- Hf2Mg3O7 (Cmc21), +3% biaxial strain parallel to (001): r²SCAN electron effective mass 0.43 m_0
- ZnCdMgO3 (P21), -3% biaxial strain parallel to (001): r²SCAN electron effective mass 0.25 m_0
- Ga2BP3 (Imm2), -1.5% biaxial strain parallel to (001): RPBE electron effective mass 0.30 m_0
- SrPbPBr (Pmm2): LAK (remark: doubtful) electron effective mass 0.75 m_0
- Cu2MgSiSe4 (Pmn21): r²SCAN electron effective mass 0.17 m_0
- AlInO3 (P63/mmc): GGA-PBEsol electron effective mass 0.27 m_0
- SnGeSiO6 (P2): DFT-LDA electron effective mass 0.48 m_0
- ordered Sn0.125Si0.375Ge0.5 (P-4m2), uniaxially strained by +1.6% along [001]: r²SCAN electron effective mass 0.29 m_0
- GeSi5N8 (Pm), -0.75% biaxial strain in the (001) plane: GGA-PBE electron effective mass 0.47 m_0
- HgLa4ZnSe8 (I-4), +1% biaxial strain parallel to (001): GGA-PBE electron effective mass 0.39 m_0
- tetragonal GeO2: GGA-PBEsol electron effective mass 0.23 m_0
- AlGaMg3O6 (R3m): r²SCAN electron effective mass 0.37 m_0
- beta-TaNO: GGA-PBEsol electron effective mass 0.79 m_0
- Al5GaP6 (Cm), +1% biaxial strain parallel to (100): DFT-LDA electron effective mass 0.34 m_0
- ZrGeSi2O8 (C2/m), +1.6% biaxial strain parallel to (001): r²SCAN electron effective mass 1.16 m_0
- TiZrPb2O6 (Pmm2), +1% biaxial strain parallel to (001): r²SCAN (remark: doubtful) electron effective mass 1.16 m_0
- GeSiO4 (F-43m), on the lattice of SnSiO4: SCAN electron effective mass 0.36 m_0
- ZrSiO4 (P-4m2), on the lattice of ZrTiO4: LAK electron effective mass 0.31 m_0
- Al2BiLaO6 (P4/nbm): mBJ (remark: doubtful) electron effective mass 0.53 m_0
- AlGa2ScO6 (R3): revTPSS electron effective mass 0.35 m_0
- 4H-SiC, +1.6% biaxial strain parallel to (11-20): PBE+rVV10L electron effective mass 0.35 m_0; vs experiment: unstrained SiC (4H, P63mc): electron mass = 0.36 m_e (conductivity)
- SnCs2I6 (Fm-3m): GGA-PBE (remark: doubtful: the gap is so narrow that the bands may be inverted) electron effective mass 0.22 m_0
- hexagonal GaInO3: GGA-PBE electron effective mass 0.21 m_0
- NbAlO4 (P-4m2): r²SCAN (remark: doubtful) electron effective mass 0.75 m_0